compound	space group	case	functional	remark	result
Ca5Ge2Sb	No. 140	-	r2SCAN	-	number of interstitial electrons per formula unit 0.35
RhPt6Au	No. 123	197Au Mössbauer parameters	r2SCAN	-	QS(Au) 0.33 mm/s; gold electric field gradient (Vzz) 3.15 ×10²¹ V/m²; η of the EFG at Au 0.00
MgCu4Sn	F-43m	neutral Sn vacancy, Sn-rich	r2SCAN	ends as Mg on Sn's site beside a vacancy of Mg	change in net magnetic moment 0.0 Bohr magnetons
ScRhAu2	No. 123	-	r2SCAN	-	gold electric field gradient (Vzz) 13.1 ×10²¹ V/m²; η of the EFG at Au 0.55; Au quadrupolar coupling constant CQ (absolute value) 174 MHz; frequency of the uppermost Au NQR line 91.1 MHz
Rb3MnH5	No. 140	-	r²SCAN + SOC	-	anisotropy constant K 0.0006 MJ/m³; magnetocrystalline anisotropy (MCA) 0.0007 meV per magnetic atom
Sc2PtSi	No. 38	-	r2SCAN	-	platinum electric field gradient (Vzz) 32.8 ×10²¹ V/m²; η of the EFG at Pt 0.02
Nb6WIr	No. 38	193Ir Mössbauer parameters	r2SCAN	-	QS(Ir) 0.66 mm/s; iridium electric field gradient (Vzz) 4.01 ×10²¹ V/m²; η of the EFG at Ir 0.68
Zr32C31	Pm-3m	-	r2SCAN	-	number of interstitial electrons per formula unit 0.11